Simulation summary

formula; space group; theory; result
Al2Hf3Zr3; R32; r²SCAN; site moments (Zr) 0.06 μB
Rh2ZnZr; Fm-3m; r²SCAN; "interband ε2 (3 eV) 14; interband ε2 (5 eV) 13"